First-principles data

Ga3PAs2 (Imm2, No. 44), (100) surface, 6.0 Å film by r2SCAN+D3(BJ)-ATM => electron affinity χ 4.8 eV
CrB-type CaSi (Cmcm), (100) surface, 13.5 Å film by GGA-PBEsol => calculated bandgap energy 0.0 eV